{"compound": "2H-CuGaO2", "space_group": "P63/mmc", "system": "+2% biaxial strain in the (0001) plane, other dimensions held", "method": "DFT (r2SCAN)", "energy difference ΔE with respect to the unstrained lattice [meV/atom]": 9.150, "direction-averaged in-plane stress σ_ip (positive for tension) [GPa]": 6.439}